Simulation summary

## rhombohedral SrMgNiGa (No. 160), neutral Ga on the Ni site, 32-atom supercell, referenced to the pure elements
WC results
remark: doubtful: it includes the strain energy of another functional's geometry
E_form: -0.60 eV